Computed values

SevenNet-0 (machine-learned potential) predicts that LaNiZnSi (lanthanum nickel zinc silicide) (Cmmm) has a formation energy of -0.6 eV per atom.
GFN1-xTB (tight binding) gives ZrTi3N4 (zirconium titanium nitride) (Cmmm) (biaxially strained by +1.6% in the (001) plane) an energy relative to the unstrained structure of 6.988 meV/atom and an average in-plane stress (tensile positive) of 6.763 GPa.
PBEsol+D3(BJ) gives a 2D slab of Bi2Se2Te (isotropic in-plane strain of -0.75%) an energy relative to the unstrained structure of 1.089 meV/atom and a mean normal membrane stress (tension positive) of -0.639 N/m.
PBEsol predicts that VCo2PtSi2 (vanadium cobalt platinum silicide) (P21/m) has a V/N of 12 Å³ per atom.
MACE-MPA-0 (machine-learned potential) gives Mg2HgIn2Pb intermetallic (Pm) (biaxially strained by -2% in the (010) plane) a V/N of 25 Å³ per atom.
HSE06@PBE predicts that Hf2SnGeO8 (Immm) (under uniaxial strain of +2.4% in the [100] direction, other dimensions fixed) has a theoretical E_gap of 3.6 eV.
GFN1-xTB (tight binding) gives GeSn9 (R3m) a V/N of 33 Å³ per atom.
PBE predicts that Ge3Si3N8 (R3) (under biaxial strain of +1% in the (0001) plane, other dimensions fixed) has a CBM effective mass of 0.32 m0.